Simulation summary

Task: estimate the DFT (r2SCAN) result for trigonal ZrTi₃Mn₆Co₂ (01-13) (P3m1, trigonal).
Answer: specific surface energy 2.1 J m-2

Q: What does DFT (PBEsol) give for hexagonal TiVGa (10-13) (P6₃/mmc, hexagonal)?
A: The specific surface energy is 2.4 J m-2.